Computed values

At the ωB97X-D3(BJ) level, gaseous Zr(NMe2)3(OSiH3)⁻ (doublet, anion of: tris(dimethylamido)(siloxo)zirconium) (remark: the ion is at best metastable) shows a shortest Zr-N distance (center to ligand) of 2.103 Å, a longest Zr-N distance (center to ligand) of 2.124 Å, a Zr-O distance of 2.078 Å, a smallest N-Zr-N angle of 99 degrees, a largest N-Zr-N angle of 130 degrees and a smallest N-Zr-O angle of 96 degrees.